Simulation summary

| Formula | Space group | Theory | Remark | Bulk/shear modulus ratio | Longitudinal acoustic velocity [km/s] | Speed of sound (transverse waves) [km/s] | Average acoustic velocity [km/s] | T_Debye [K] | Minimum lattice contribution to the thermal conductivity [W/m·K] |
|---|---|---|---|---|---|---|---|---|---|
| hexagonal Ca1 Hg3 | P6_3/mmc, No. 194 | r²SCAN | metallic, and in good metals electrons carry most of the heat | 4.74 | 2.28 | 0.92 | 1.05 | 107 | 0.27 |
| Sc2CrMn3 | C2 | r²SCAN | metallic, and in good metals electrons carry most of the heat | 1.33 | 5.13 | 3.14 | 3.47 | 397 | 0.94 |
| monoclinic Al2 Ca1 O4 | P2_1, No. 4 | r²SCAN | - | 1.72 | 7.21 | 4.13 | 4.59 | 585 | 1.6 |
| orthorhombic Cu3 Ni1 Y2 | Pmm2, No. 25 | r²SCAN | metallic, and in good metals electrons carry most of the heat | 4.82 | 4.23 | 1.70 | 1.93 | 220 | 0.62 |
| orthorhombic Si1 Ti3 | Cmcm, No. 63 | r²SCAN | metallic, and in good metals electrons carry most of the heat | 2.25 | 6.92 | 3.66 | 4.09 | 487 | 1.3 |
| IrInSn | F-43m | r²SCAN | metallic, and in good metals electrons carry most of the heat | 3.36 | 4.00 | 1.84 | 2.08 | 223 | 0.56 |
| orthorhombic Cu1 Gd2 K1 S4 | Cmcm, No. 63 | r²SCAN | - | 1.69 | 4.52 | 2.60 | 2.89 | 301 | 0.66 |
| rhombohedral Rh4 Si1 Zn3 | R-3m, No. 166 | r²SCAN | metallic, and in good metals electrons carry most of the heat | 2.29 | 5.76 | 3.02 | 3.38 | 428 | 1.2 |
| YBiO2Se | P21/m | r²SCAN | - | 2.88 | 4.27 | 2.08 | 2.34 | 260 | 0.65 |
| tetragonal Al1 Ni5 Zn2 | I4/mmm, No. 139 | r²SCAN | metallic, and in good metals electrons carry most of the heat | 2.63 | 5.80 | 2.91 | 3.26 | 434 | 1.3 |
| rhombohedral Au6 In1 Zn8 | R-3, No. 148 | r²SCAN | metallic, and in good metals electrons carry most of the heat | 4.65 | 3.46 | 1.41 | 1.60 | 182 | 0.51 |
| La2Pd3Ga4Sn | P-4m2 | r²SCAN | metallic, and in good metals electrons carry most of the heat | 3.43 | 4.11 | 1.88 | 2.12 | 231 | 0.59 |
| tetragonal As1 Ca2 O12 W2 Y1 | I4_1/a, No. 88 | r²SCAN | - | 2.60 | 5.33 | 2.69 | 3.01 | 387 | 1.1 |
| tetragonal Al3 Cr1 Ni12 | P4/mmm, No. 123 | r²SCAN | metallic, and in good metals electrons carry most of the heat | 1.96 | 6.53 | 3.60 | 4.01 | 537 | 1.5 |
| VMoTe4 | P-6m2 | r²SCAN+rVV10 | - | 1.49 | 3.15 | 1.87 | 2.07 | 209 | 0.44 |
| monoclinic C11H9N3O2S | P2_1, No. 4 | r²SCAN+rVV10 | - | 1.90 | 3.76 | 2.09 | 2.33 | 315 | 0.91 |
| monoclinic Ca1 Cu1 Se3 Y1 | P2_1/m, No. 11 | r²SCAN | - | 2.15 | 4.18 | 2.24 | 2.50 | 258 | 0.58 |
| MgTeO4 | P2/c | r²SCAN | - | 1.65 | 6.86 | 3.97 | 4.40 | 589 | 1.7 |
| CrVO4-type InPO4 | Cmcm | r²SCAN | - | 1.74 | 6.10 | 3.48 | 3.87 | 501 | 1.4 |
| FeTi6N4 | Cmcm | r²SCAN | metallic, and in good metals electrons carry most of the heat | 1.56 | 9.01 | 5.29 | 5.87 | 789 | 2.2 |
| tetragonal As1 Bi1 O1 Sr4 | I4mm, No. 107 | r²SCAN+rVV10 | - | 1.47 | 4.03 | 2.41 | 2.67 | 257 | 0.52 |
| Ba3CaSn2O6 | P-3m1 | r²SCAN | - | 1.86 | 4.50 | 2.52 | 2.80 | 312 | 0.74 |
| C8H4O6U | C2/c | r²SCAN+rVV10 | - | 2.84 | 3.57 | 1.75 | 1.96 | 259 | 0.78 |
| triclinic As1 Bi1 Mg1 O5 | P-1, No. 2 | r²SCAN | - | 1.77 | 4.50 | 2.56 | 2.84 | 358 | 0.96 |